Simulation summary

[r2SCAN+U] Rb7DyFe6O2(PO4)8 (P-1): closest P–O contact distance = 1.53 Å, closest Fe–O contact distance = 1.89 Å, closest Dy–O contact distance = 2.22 Å, closest Rb–O contact distance = 2.78 Å